Q: What does r2SCAN with HSE06 band edges give for HfRu on top of 4H-SiC(0001) (remark: this method failed its lab check)?
A: The electron barrier is 1.75 eV and the hole barrier is 1.39 eV.

Task: estimate the r2SCAN result for ML MoS2 with a Mg0.6La0.4O1.2 overlayer (remark: a learned potential made the glass; this method failed its lab check).
Answer: insulator density 4.620 g/cm³ and insulator's optical permittivity 3.540

Task: estimate the r2SCAN+rVV10 result for the InAs(110)/CuAlTe2(110) heterojunction, coincidence cell 3 (remark: this method missed its lab check).
Answer: valence offset (film less substrate) -0.22 eV and conduction offset (film less substrate) -1.75 eV

Q: What does r2SCAN give for W2B on top of 3C-SiC(100)?
A: The interface energy is 2.71 J/m².

Q: What does r2SCAN give for TaC on top of SiGe(100)?
A: The interface energy is 1.31 J/m².

Q: What does r2SCAN+rVV10 give for the Ir(001)/ThO2(110) interface?
A: The spacing is 2.26 Å.

Task: estimate the r2SCAN result for the BiCd–Al2O3 interface (remark: a learned potential made the glass).
Answer: work function of the parted electrode 4.066 eV and unrelaxed work of separation 0.388 J/m²

Q: What does r2SCAN give for Ti3Ga on c-BN(001)?
A: The interface energy is 1.36 J/m².